First-principles data

white tin (Sn), (001) biaxial strain, ε = +3% by DFT (PBE) → lattice parameter along the a axis 6.110 Å, c 3.167 Å, density 6.668 g/cm3, mean nearest-neighbour distance 3.156 Å, minimum distance from Sn to its nearest neighbors 3.156 Å, longest Sn–neighbour distance in the first coordination sphere 3.167 Å [expt.: unstrained Sn (white tin, I41/amd): density = 7.28 g/cm³ (293 K); unstrained Sn (β (white tin, tetragonal), I41/amd): a = 5.832, c = 3.181 Å (298 K)]
ZrS₂ (P2₁/c) by GLLB-SC → calculated E_g (direct) 1.820 eV
PbSiGe₂ (P3m1) by DFT (PBEsol) → DOS within ~0.2 eV of E_F 0.144 states/eV per atom, mean Fermi speed 4.098 10⁵ m/s
GeVCSn (P3m1) by DFT (PBEsol) (remark: doubtful: the result may have an error that comes from the set-up or the analysis) → mean first-shell distance at the V site 2.413 Å
CdSnPSb (R3m), pressurized to 6 GPa by SevenNet-0 (machine-learned potential) (remark: doubtful: it relaxed to a cell whose proportions differ from the given one's by over 8%) → V/N 27.3 Å³/atom
Cs₂Mn₂ZnO₄ (C2/c) by DFT (r2SCAN) → largest single-site spin moment (m_max) 4.380 μB
Hf₂Nb₂N₃ (R3m) by PET-OMat-S (machine-learned potential) → isotropic shear modulus μ (Hill approximation) 95.58 GPa, Young's modulus (Voigt–Reuss–Hill average) 250.8 GPa, elastic stiffness coefficient c11 361.7 GPa, elastic stiffness coefficient c12 136.1 GPa, elastic stiffness coefficient c13 157.9 GPa, elastic stiffness coefficient c33 374.7 GPa
MoGeSi (I4mm), +2.4% biaxial strain in the (110) plane, other dimensions held by DFT (PBE) → DOS within ~0.2 eV of E_F 0.164 states/eV per atom, mean Fermi speed 4.044 10⁵ m/s